Q: What does PBEsol ΔSCF on r2SCAN+rVV10 geometries give for an F atom (in FN; bonded to N) of reacted NF3 (split into FN (on O) and 2 × F (on Hf)) on hydroxylated monoclinic HfO2(-111), with 2.3 terminal OH and 2.3 bridging OH per nm² (coverage 0.76 per nm²) (remark: its lab check passed, but had no case like this; other products may be lower; less sure, as electrons probably drifted into a level that the hole pulls down)?
A: The F 1s core ionization energy (relative to the vacuum level of the surface with no adsorbate, calibrated using one experimental peak) is 690.65 eV.

Task: estimate the PBEsol ΔSCF on r2SCAN+rVV10 geometries result for a surface F atom (bonded to O of the adsorbate; 1.4 Å above the adsorbate-free surface's top heavy atom) beside reacted atomic O (turned into FO (with F from the slab, on Al)) on α-Al₂O₃(0001) after fluorination, with 15.3 F atoms/nm² in bridge sites (coverage 0.73 per nm²) (remark: its lab check passed, but had no case like this; other products may be lower; less sure, as electrons probably drifted into a level that the hole pulls down).
Answer: F 1s core ionization energy (relative to the vacuum level of the surface with no adsorbate, calibrated using one experimental peak) 692.69 eV